Computed values

DFT (LDA) gives MgBe3Se4 in P-43m a longitudinal acoustic velocity (polycrystalline average) of 5.445 km/s, an isotropic aggregate VS of 2.962 km/s and a θD from elastic constants of 371.2 K.

DFT-PBEsol predicts that WRhCu2 in P4/mmm has a minimum optical phonon frequency ω_min at the Γ point (imaginary modes negative) of 111.8 1/cm, a phonon-limited basal-plane resistivity at 300 K of 31.36 μΩ cm, a 300 K lattice-scattering resistivity along c of 68.85 μΩ cm, an EPC constant λ of 0.818 and a 300 K electron mean free path of 2.100 nm.

MS-B86bl gives KSrI3 in Cmcm an atomic volume of 48.9 Å³/atom.

DFT-HSE06 predicts that HfTa3Cr8 in P-4m2 has a bulk modulus B0 of 260 GPa.

r²SCAN+D3(BJ) gives Ra4As3PH4 in R3m (remark: doubtful: it includes the strain energy of another functional's geometry) a formation energy of -0.83 eV per atom.

rVV10 gives ThOHCl in R-3m a harmonic average of the effective mass of holes over crystal directions of 0.892 m₀, a Hill shear modulus of 30.84 GPa, a Young's modulus E in the Hill approximation of 76.92 GPa, a c11 of 173.3 GPa and a c12 of 47.23 GPa.

HSE12+SOC gives HfNb2RuN4 in P3m1 a N(E) within ~0.2 eV of EF of 0.094 states/eV per atom.

DFT-PBEsol predicts that Hf3ZrCN3 in Pmmm has a bulk modulus B0 of 277 GPa.

DFT-PBEsol predicts that alpha′-Ag3In in Pm-3m (+1.8% shear strain between [110] and [001]) (remark: without LO-TO splitting) has a highest optical phonon frequency at Γ of 159 1/cm.

HSEsol gives ordered Sn0.5Ge0.5 in Pmna an atomic volume of 27.8 Å³/atom.

rVV10 predicts that AgAuS in P21/m has a bulk modulus B0 of 37 GPa.

DFT (LDA) predicts that Ir2CuZn5 in I4/mmm (remark: doubtful: the average over energy may be far from the value at the Fermi level itself, and can even change the other way) has a N(E) within ~0.2 eV of EF of 0.365 states/eV per atom.

HISS predicts that Li3PS4 in I-42m (on the lattice of Li3PSe4) has a calculated band gap of 4.48 eV.

DFT-r2SCAN predicts that BaSrBi2S5 in Cm (+2.4% shear strain between [100] and [010]) has a minimum optical phonon frequency ω_min at the Γ point (imaginary modes negative) of 49.94 1/cm, a mean electronic dielectric constant ε∞ of 8.323 and an orientationally averaged refractive index in the long-wavelength limit of 2.885.

DFT-PBEsol predicts that YZnPO in R-3m (+6.75% shear strain between [1-100] and [11-20]) has a strain energy of 13.99 meV atom⁻¹ and a shear stress of 4.127 GPa.

DFT-HSE06 predicts that alpha-SrSiO3 (-1.6% biaxial strain in the (100) plane) has a longest O–neighbour distance in the first coordination sphere of 1.670 angstrom and a strain perpendicular to the (100) plane of 1.286 %.